{"compound": "Rb2TiSi3O9", "space_group": "P63/m", "system": "electrons", "method": "HSE06 with spin–orbit coupling", "Seebeck coefficient at 600 K (doping 1e+18 per cm³) [μV/K]": -846, "Seebeck coefficient at 600 K (doping 1e+19 per cm³) [μV/K]": -648, "Seebeck coefficient at 600 K (doping 1e+20 per cm³) [μV/K]": -449, "Seebeck coefficient at 600 K (doping 1e+21 per cm³) [μV/K]": -249}
{"compound": "SrAgScSe3", "space_group": "No. 11", "system": "hole-type charge carriers", "method": "r2SCAN with spin–orbit coupling", "remark": "The undoped crystal's own electrons and holes change the coefficient by 10 μV/K or more up to 10¹⁸ per cm³ at 900 K, and the second set's often at heavier doping and lower temperature too. Those values hang on the gap, and on giving electrons and holes the same relaxation time. r2SCAN usually makes a gap too narrow. HSE06 gives these bands a gap of 1.40 eV", "Seebeck coefficient at 600 K (doping 1e+18 per cm³) [μV/K]": 574, "Seebeck coefficient at 600 K (doping 1e+19 per cm³) [μV/K]": 377, "Seebeck coefficient at 600 K (doping 1e+20 per cm³) [μV/K]": 192, "Seebeck coefficient at 600 K (doping 1e+21 per cm³) [μV/K]": 49}
{"compound": "RbCd4As3", "space_group": "No. 166", "system": "hole-type charge carriers", "method": "r2SCAN with spin–orbit coupling", "remark": "The undoped crystal's own electrons and holes change the coefficient by 10 μV/K or more up to 10¹⁹ per cm³ at 300 K, up to 10²⁰ at 600 K and up to 10²⁰ at 900 K, and the second set's often at heavier doping and lower temperature too. Those values, of which some even have their sign reversed, hang on the gap, and on giving electrons and holes the same relaxation time. r2SCAN usually makes a gap too narrow", "Seebeck coefficient at 600 K (doping 1e+18 per cm³) [μV/K]": -78, "Seebeck coefficient at 600 K (doping 1e+19 per cm³) [μV/K]": -56, "Seebeck coefficient at 600 K (doping 1e+20 per cm³) [μV/K]": 112, "Seebeck coefficient at 600 K (doping 1e+21 per cm³) [μV/K]": 62}
{"compound": "Cu2InAlSe3S", "space_group": "No. 1", "system": "conduction electrons", "method": "r2SCAN with spin–orbit coupling", "remark": "The undoped crystal's own electrons and holes change the coefficient by 10 μV/K or more up to 10¹⁸ per cm³ at 900 K, and the second set's often at heavier doping and lower temperature too. Those values hang on the gap, and on giving electrons and holes the same relaxation time. r2SCAN usually makes a gap too narrow. HSE06 gives these bands a gap of 1.55 eV", "Seebeck coefficient at 600 K (doping 1e+18 per cm³) [μV/K]": -332, "Seebeck coefficient at 600 K (doping 1e+19 per cm³) [μV/K]": -155, "Seebeck coefficient at 600 K (doping 1e+20 per cm³) [μV/K]": -53}
{"compound": "(NH4)2SrFe(CN)6", "space_group": "P21/c", "system": "electrons", "method": "r2SCAN with spin–orbit coupling", "remark": "The electrons are so heavy that they may hop rather than move in bands, which the calculation assumes", "Seebeck coefficient at 600 K (doping 1e+18 per cm³) [μV/K]": -764, "Seebeck coefficient at 600 K (doping 1e+19 per cm³) [μV/K]": -565, "Seebeck coefficient at 600 K (doping 1e+20 per cm³) [μV/K]": -366, "Seebeck coefficient at 600 K (doping 1e+21 per cm³) [μV/K]": -164}
{"compound": "DyPt3B", "space_group": "P4mm", "system": "holes", "method": "HSE", "Seebeck coefficient at 600 K (doping 1e+18 per cm³) [μV/K]": 3, "Seebeck coefficient at 600 K (doping 1e+19 per cm³) [μV/K]": 3, "Seebeck coefficient at 600 K (doping 1e+20 per cm³) [μV/K]": 3, "Seebeck coefficient at 600 K (doping 1e+21 per cm³) [μV/K]": 4}
{"compound": "LaAlH6", "space_group": "R-3m", "system": "electrons", "method": "r2SCAN with spin–orbit coupling", "Seebeck coefficient at 600 K (doping 1e+18 per cm³) [μV/K]": -646, "Seebeck coefficient at 600 K (doping 1e+19 per cm³) [μV/K]": -450, "Seebeck coefficient at 600 K (doping 1e+20 per cm³) [μV/K]": -267, "Seebeck coefficient at 600 K (doping 1e+21 per cm³) [μV/K]": -126}
{"compound": "SrErCuS3", "space_group": "No. 63", "system": "conduction electrons", "method": "r2SCAN with spin–orbit coupling", "Seebeck coefficient at 600 K (doping 1e+18 per cm³) [μV/K]": -534, "Seebeck coefficient at 600 K (doping 1e+19 per cm³) [μV/K]": -338, "Seebeck coefficient at 600 K (doping 1e+20 per cm³) [μV/K]": -156, "Seebeck coefficient at 600 K (doping 1e+21 per cm³) [μV/K]": -43}
{"compound": "LaTeF", "space_group": "No. 194", "system": "hole-type charge carriers", "method": "r2SCAN with spin–orbit coupling", "remark": "The undoped crystal's own electrons and holes change the coefficient by 10 μV/K or more up to 10¹⁸ per cm³ at 900 K, and the second set's often at heavier doping and lower temperature too. Those values hang on the gap, and on giving electrons and holes the same relaxation time. r2SCAN usually makes a gap too narrow. HSE06 gives these bands a gap of 1.36 eV", "Seebeck coefficient at 600 K (doping 1e+18 per cm³) [μV/K]": 511, "Seebeck coefficient at 600 K (doping 1e+19 per cm³) [μV/K]": 317, "Seebeck coefficient at 600 K (doping 1e+20 per cm³) [μV/K]": 155, "Seebeck coefficient at 600 K (doping 1e+21 per cm³) [μV/K]": 73}
{"compound": "AgNb(PO4)2", "space_group": "C2/m", "system": "holes", "method": "HSE06 with spin–orbit coupling", "remark": "The holes are so heavy that they may hop rather than move in bands, which the calculation assumes", "Seebeck coefficient at 600 K (doping 1e+18 per cm³) [μV/K]": 810, "Seebeck coefficient at 600 K (doping 1e+19 per cm³) [μV/K]": 612, "Seebeck coefficient at 600 K (doping 1e+20 per cm³) [μV/K]": 413, "Seebeck coefficient at 600 K (doping 1e+21 per cm³) [μV/K]": 210}
{"compound": "TmCuGe", "space_group": "No. 194", "system": "hole-type charge carriers", "method": "r2SCAN with spin–orbit coupling", "remark": "The undoped crystal's own electrons and holes change the coefficient by 10 μV/K or more up to 10²¹ per cm³ at 300 K, up to 10²¹ at 600 K and up to 10²¹ at 900 K, and the second set's often at heavier doping and lower temperature too. Those values, of which some even have their sign reversed, hang on the overlap, and on giving electrons and holes the same relaxation time. r2SCAN can close a real gap. In the DFT code and without spin-orbit coupling, HSE06 gives these bands no gap", "Seebeck coefficient at 600 K (doping 1e+18 per cm³) [μV/K]": -24, "Seebeck coefficient at 600 K (doping 1e+19 per cm³) [μV/K]": -24, "Seebeck coefficient at 600 K (doping 1e+20 per cm³) [μV/K]": -23, "Seebeck coefficient at 600 K (doping 1e+21 per cm³) [μV/K]": -16}
{"compound": "MgPdF6", "space_group": "No. 163", "system": "hole-type charge carriers", "method": "HSE06 with spin–orbit coupling", "remark": "The holes are so heavy that they may hop rather than move in bands, which the calculation assumes", "Seebeck coefficient at 600 K (doping 1e+18 per cm³) [μV/K]": 829, "Seebeck coefficient at 600 K (doping 1e+19 per cm³) [μV/K]": 630, "Seebeck coefficient at 600 K (doping 1e+20 per cm³) [μV/K]": 432, "Seebeck coefficient at 600 K (doping 1e+21 per cm³) [μV/K]": 232}
{"compound": "Ag2CdSiSe2S2", "space_group": "No. 5", "system": "hole-type charge carriers", "method": "HSE06 with spin–orbit coupling", "Seebeck coefficient at 600 K (doping 1e+18 per cm³) [μV/K]": 663, "Seebeck coefficient at 600 K (doping 1e+19 per cm³) [μV/K]": 465, "Seebeck coefficient at 600 K (doping 1e+20 per cm³) [μV/K]": 272, "Seebeck coefficient at 600 K (doping 1e+21 per cm³) [μV/K]": 114}
{"compound": "BaLa2O4", "space_group": "No. 227", "system": "hole-type charge carriers", "method": "HSE06 with spin–orbit coupling", "Seebeck coefficient at 600 K (doping 1e+18 per cm³) [μV/K]": 789, "Seebeck coefficient at 600 K (doping 1e+19 per cm³) [μV/K]": 591, "Seebeck coefficient at 600 K (doping 1e+20 per cm³) [μV/K]": 394, "Seebeck coefficient at 600 K (doping 1e+21 per cm³) [μV/K]": 202}
{"compound": "FeGeSe", "space_group": "No. 14", "system": "hole-type charge carriers", "method": "r2SCAN with spin–orbit coupling", "remark": "The undoped crystal's own electrons and holes change the coefficient by 10 μV/K or more up to 10²⁰ per cm³ at 600 K and up to 10²⁰ at 900 K, and the second set's often at heavier doping and lower temperature too. Those values, of which some even have their sign reversed, hang on the gap, and on giving electrons and holes the same relaxation time. r2SCAN usually makes a gap too narrow", "Seebeck coefficient at 600 K (doping 1e+18 per cm³) [μV/K]": -168, "Seebeck coefficient at 600 K (doping 1e+19 per cm³) [μV/K]": 153, "Seebeck coefficient at 600 K (doping 1e+20 per cm³) [μV/K]": 411, "Seebeck coefficient at 600 K (doping 1e+21 per cm³) [μV/K]": 226}
{"compound": "Ag2Ga2Se3S", "space_group": "No. 5", "system": "conduction electrons", "method": "HSE06 with spin–orbit coupling", "Seebeck coefficient at 600 K (doping 1e+18 per cm³) [μV/K]": -336, "Seebeck coefficient at 600 K (doping 1e+19 per cm³) [μV/K]": -156, "Seebeck coefficient at 600 K (doping 1e+20 per cm³) [μV/K]": -48}